| Crystal | Space group | Case | Functional | Remark | Transition level above valence band (+1/0) [eV] | Transition level below conduction band (+1/0) [eV] |
|---|---|---|---|---|---|---|
| HZO | Pc | Al_Hf-Mg_Hf complex, ordered alloy | DFT-HSE06 | the host may rearrange around Al_Hf–Mg_Hf(+1); a lower state of Al_Hf–Mg_Hf(+1) may be missing; the host may rearrange around Al_Hf–Mg_Hf(0) | 0.77 | 4.81 |
| AlGeP | P3m1 | point defect S_P, 1b site (1/3, 2/3, 0.08) | r2SCAN with HSE06 band edges | further charges may be stable | 1.25 | 0.04 |